First-principles data

At the r2SCAN level, TiIrCu (space group Cmcm) shows a mean Bader basin volume (Ti) of 9.6 Å³, a mean Bader basin volume (Ir) of 21.6 Å³ and a mean Bader basin volume (Cu) of 12.2 Å³.

At the r2SCAN level, La2Co12Si7 (space group P-6) shows a mean Bader basin volume (La) of 18.5 Å³, a mean Bader basin volume (Co) of 12.4 Å³ and a mean Bader basin volume (Si) of 12.5 Å³.

According to r2SCAN, orthorhombic TaCoB3 (space group No. 63) has a mean Bader basin volume (Ta) of 10.8 Å³, a mean Bader basin volume (Co) of 9.5 Å³ and a mean Bader basin volume (B) of 7.6 Å³.

According to r2SCAN, hexagonal SrCu4Al6 (space group No. 187) has a mean Bader basin volume (Sr) of 17.9 Å³, a mean Bader basin volume (Cu) of 22.8 Å³ and a mean Bader basin volume (Al) of 11.1 Å³.

According to r2SCAN, tetragonal rhodium monoxide (RhO) (space group No. 131) has a mean Bader basin volume (Rh) of 13.7 Å³ and a mean Bader basin volume (O) of 8.9 Å³.

At the r2SCAN level, hexagonal Y4Mg3 (space group No. 191) shows a mean Bader basin volume (Y) of 28.7 Å³ and a mean Bader basin volume (Mg) of 29.2 Å³.

According to r2SCAN+rVV10, orthorhombic Ag2CrTe4 (space group No. 74) has a mean Bader basin volume (Ag) of 21.9 Å³, a mean Bader basin volume (Cr) of 11.9 Å³ and a mean Bader basin volume (Te) of 34.1 Å³.

According to r2SCAN, monoclinic Zn6Ga2Al (space group No. 12) has a mean Bader basin volume (Zn) of 15.9 Å³, a mean Bader basin volume (Ga) of 20.1 Å³ and a mean Bader basin volume (Al) of 12.0 Å³.

According to r2SCAN, BaIrZn2Ge (space group P4/mmm) has a mean Bader basin volume (Ba) of 27.8 Å³, a mean Bader basin volume (Ir) of 24.3 Å³, a mean Bader basin volume (Zn) of 19.0 Å³ and a mean Bader basin volume (Ge) of 23.6 Å³.

At the r2SCAN level, trigonal YInTeO6 (space group No. 163) shows a mean Bader basin volume (Y) of 13.0 Å³, a mean Bader basin volume (In) of 11.6 Å³, a mean Bader basin volume (Te) of 8.4 Å³ and a mean Bader basin volume (O) of 14.2 Å³.

According to r2SCAN, tetragonal ScSbSe (space group No. 129) has a mean Bader basin volume (Sc) of 11.6 Å³, a mean Bader basin volume (Sb) of 30.6 Å³ and a mean Bader basin volume (Se) of 30.8 Å³.

At the r2SCAN level, CaLaAl (space group P63/mmc) shows a mean Bader basin volume (Ca) of 17.0 Å³, a mean Bader basin volume (La) of 29.3 Å³ and a mean Bader basin volume (Al) of 44.4 Å³.

At the r2SCAN+U level, orthorhombic Sr2La2Cu3FeO10 (space group No. 55) shows a mean Bader basin volume (Sr) of 15.7 Å³, a mean Bader basin volume (La) of 17.4 Å³, a mean Bader basin volume (Cu) of 10.5 Å³, a mean Bader basin volume (Fe) of 6.9 Å³ and a mean Bader basin volume (O) of 12.1 Å³.

According to r2SCAN, monoclinic LaAu(CO3)2 (space group No. 15) has a mean Bader basin volume (La) of 18.9 Å³, a mean Bader basin volume (Au) of 28.5 Å³, a mean Bader basin volume (C) of 3.0 Å³ and a mean Bader basin volume (O) of 15.2 Å³.

According to r2SCAN, hexagonal Sc6RhAl2 (space group No. 189) has a mean Bader basin volume (Sc) of 14.1 Å³, a mean Bader basin volume (Rh) of 35.7 Å³ and a mean Bader basin volume (Al) of 36.3 Å³.

At the r2SCAN+U level, KMnO2 (space group P21/m) shows a mean Bader basin volume (K) of 19.1 Å³, a mean Bader basin volume (Mn) of 9.8 Å³ and a mean Bader basin volume (O) of 15.1 Å³.